Within HSE06 hybrid DFT, the point defect Mg_Al in sapphire (aluminium oxide) (charge +1, spin 1, about C1 symmetry, nucleus: Al with 6 O at 1.83 to 1.99 Å, 6.6 Å from the atom with the most spin) (remark: the isotropic part lacks core polarization) is found to have a principal ²⁷Al hyperfine value (smallest in size) of -10.8 MHz, a principal ²⁷Al hyperfine value (middle in size) of -11.8 MHz and a principal ²⁷Al hyperfine value (largest in size) of -12.3 MHz. The Ge_Al–Va_N pair in AlN (aluminum nitride) (charge -1, spin 1/2, about Cs symmetry, nucleus: Al with 4 N at 1.89 to 1.90 Å, 3.27 Å from the atom with the most spin, mean of 2 alike) was studied in HSE06 hybrid DFT (remark: this charge is never the stable one; the isotropic part lacks core polarization), where its principal ²⁷Al hyperfine value (smallest in size) equals 16.2 MHz, its principal ²⁷Al hyperfine value (middle in size) equals 16.3 MHz and its principal ²⁷Al hyperfine value (largest in size) equals 19.8 MHz.